SiF<sub>2</sub> on Si-terminated RhSi(011) (MnP prototype, axes b < a < c) was studied in RPBE//rev-vdW-DF2 (remark: the same calculation in rev-vdW-DF2 missed its lab check on binding energies), where its harmonic free energy of adsorption at 10 Pa (200 °C) equals -0.63 eV, its harmonic free energy of adsorption at 10 Pa (300 °C) equals -0.37 eV and its harmonic free energy of adsorption at 10 Pa (400 °C) equals -0.12 eV.
Within r2SCAN-D4//ωB97X-D3(BJ), gaseous NiOI (name: iodooxonickel) (remark: the doublet is spin-contaminated, so the true gap may differ much) is found to have an electronic energy of the doublet relative to the quartet of 0.43 eV.